{"compound": "Ba2Mg2Ga", "space_group": "C2/c, No. 15", "method": "SevenNet-0 (machine-learned potential)", "atomic volume [Å³/atom]": 35.3}